Sc31As10S30 [P1, no. 1] / r2SCAN+rVV10 / elongation of the equilibrium shape 1.03 / flatness of the equilibrium shape 1.04 / share of the equilibrium shape on its main form of face 34 % / mean surface energy of the equilibrium shape 0.77 J/m² / formation energy of a 5 nm particle -1.877 eV per atom / sphericity of the equilibrium shape 0.83
alpha-quartz SiO2 [P3_221, no. 154], helium interstitial (He(i)) / DFT-r2SCAN / binding energy of one added He atom -0.43 eV / volume that one added He atom takes up 7.0 Å³ / change of the cell's net moment with one He atom added 0.00 μB
Ir4Al5 [I4/mmm, no. 139] / DFT-r2SCAN / formation energy -0.9 eV per atom
Hg10GeTcSe4S8 [P1, no. 1], (111) surface / r2SCAN+rVV10 / surface energy 0.3 J/m²
Mg8Nb7O24(HCO3) [Pm, no. 6] / r2SCANh / calculated band gap 4.2 eV
Mn4ScN5 [Immm, no. 71] / DFT-r2SCAN / largest atomic moment 3.43 μB / magnetisation 0.00 T / size of the spin polarisation at Fermi level 0.00 % / lead of parallel spins over the best other order -76 meV per magnetic atom
AgScV2O7 [P21/c], (100) surface, slab: large / the study of adsorption in HSE06 (starting from r2SCAN's structures) / adsorption energy of H2O by HSE06 -0.98 eV
wurtzite CoO [P63mc] / r2SCAN+U / density 5.21 g/cm³ / energy above competing phases -72 meV/atom [lab value: CoO (NaCl structure, Fm-3m): density = 6.438 g/cm³]